pristine MgO(100), surface Mg atom (bonded to 5 O, and to I of the adsorbate; level with the adsorbate-free surface's top heavy atom; one of 2 alike) beside intact adsorbed SiH2I2, surface coverage 0.71 nm⁻² by HSE06 ΔSCF on r2SCAN+rVV10 geometries (remark: its lab check passed, but had no case like this) => core-level Mg 2p3/2 binding-energy shift (relative to the substrate's own line) 0.74 eV
monoclinic HfO2 (-111) surface after fluorination (18.3 × 10¹⁴ F atoms/cm²), Mg atom (bonded to 6 C, and to F of the surface) of intact adsorbed MgCp2, surface coverage 0.76 nm⁻² by HSE06 ΔSCF on r2SCAN+rVV10 geometries (remark: not checked against measurements; the surface is metastable, as it has a lower form; partly dissociated, with a bond stretched by over 18%; a bond of the surface opens) => core-level Mg 2p3/2 binding-energy shift (relative to Mg bonded to 10 C in gaseous MgCp2) 1.23 eV